## MgZn3O4 (R3m)
PBEsol results
lattice constant a: 3.229 Å
lattice constant c: 31.49 Å
density: 4.982 g/cm³
mean distance to the nearest neighbour: 1.971 Å
shortest distance between two atoms: 1.964 Å

## Sc2AlN3 (Immm), under -1.5% of biaxial strain in the (001) plane ({110} on the underlying cubic axes)
PBEsol results
lattice constant a: 3.015 Å
lattice constant b: 4.353 Å
lattice constant c: 9.207 Å

## 3R-MoS2
PBE+D3(BJ) results
lattice constant a: 3.152 Å
lattice constant c: 17.95 Å
density: 5.163 g/cm³
mean distance to the nearest neighbour: 2.399 Å
mean spacing of the layers: 5.983 Å
expt.: a = 3.16, c = 18.45 Å (rhombohedral), density = 5.0098 g/cm³ (3R, single crystal)

## HfSn3Se8 (R-3m), P_Se (next to 3 Sn), 1 in 16
PBEsol results
lattice constant a: 7.608 Å
lattice constant c: 18.50 Å
mean distance from the doped site to its 3 nearest neighbours: 2.583 Å
change in volume per atom: -1.191 %

## SrGa2 (P6/mmm)
PBEsol results
lattice constant a: 4.291 Å
lattice constant c: 4.712 Å
expt.: a = 4.345 Å (AlB2 type)

## ScAlN2 (P3m1), O_N (site 3 of 6), 1 in 18
PBE results
lattice constant a: 3.308 Å
lattice constant c: 15.91 Å
mean distance from the doped site to its 4 nearest neighbours: 2.088 Å
change in volume per atom: 0.017 %

## PbFCl (Pmmn), Se_F, under -2% of biaxial strain in the (100) plane, 1 in 8
PBEsol results
lattice constant a: 3.987 Å
lattice constant b: 4.359 Å
lattice constant c: 7.050 Å
mean distance from the doped site to its 4 nearest neighbours: 2.804 Å
change in volume per atom: 4.845 %

## PtPdGeSi (Pmn21), Ga substituting for Ge, 12.5% Ga
r2SCAN results
lattice constant a: 3.563 Å
lattice constant b: 5.734 Å
lattice constant c: 6.108 Å
mean distance from the doped site to its 8 nearest neighbours: 2.676 Å
change in volume per atom: -0.286 %

## Ag2CoSn (P4/nmm)
PBEsol results
lattice constant a: 4.077 Å
lattice constant c: 7.693 Å
density: 10.22 g/cm³
mean distance to the nearest neighbour: 2.687 Å
shortest distance between two atoms: 2.574 Å

## AlTaO4 (I4_1md)
PBE results
lattice constant a: 6.534 Å
lattice constant c: 5.960 Å

## LiBiO3 (R-3c)
PBE results
lattice constant a: 5.456 Å
lattice constant c: 14.46 Å
density: 7.052 g/cm³
mean distance to the nearest neighbour: 1.969 Å
shortest distance between two atoms: 1.926 Å

## SnSi3Ge4 (Pmm2), As substituting for Ge (next to 2 Si and 2 Sn), 6.25% As
r2SCAN results
lattice constant a: 3.995 Å
lattice constant b: 8.095 Å
lattice constant c: 5.680 Å
mean distance from the doped site to its 4 nearest neighbours: 2.547 Å
change in volume per atom: 0.146 %

## InGaAlP3 (P3m1)
PBE results
lattice constant a: 3.998 Å
lattice constant c: 9.836 Å
density: 3.714 g/cm³
mean distance to the nearest neighbour: 2.412 Å
shortest distance between two atoms: 2.368 Å

## Hf2Ti7 (Amm2)
LDA results
lattice constant a: 2.846 Å
lattice constant b: 13.58 Å
lattice constant c: 7.881 Å
density: 7.548 g/cm³
mean distance to the nearest neighbour: 2.644 Å
shortest distance between two atoms: 2.519 Å

## PtCu (R-3m)
LDA results
lattice constant a: 2.667 Å
lattice constant c: 25.41 Å
density: 16.46 g/cm³
mean distance to the nearest neighbour: 2.521 Å
shortest distance between two atoms: 2.446 Å
expt.: PtCu (rhombohedral mineral, R-3m): density = 15.63 g/cm³ (calculated from X-ray cell)

## CoPtSi4 (P4/mmm), Cu substituting for Co, 1 in 4
PBEsol results
lattice constant a: 3.878 Å
lattice constant c: 5.721 Å
mean distance from the doped site to its 8 nearest neighbours: 2.421 Å
change in volume per atom: 1.940 %